Within DFT-PBE, Fe4N (space group Pm-3m) (remark: doubtful) is found to have an E_form of -0.1 eV/atom. In the lab, it shows a formation enthalpy of -2.55 kcal/mol (298 K).

Within DFT-PBE, Ga2Al3BN6 (space group P3m1) is found to have an E_form of -0.9 eV/atom.